{"compound": "TiZr4TaN6", "space_group": "P4mm", "method": "PET-OMat-S (machine-learned potential)", "lowest Γ-point phonon frequency excluding acoustic modes (imaginary reported as negative) [cm^-1]": 73.00}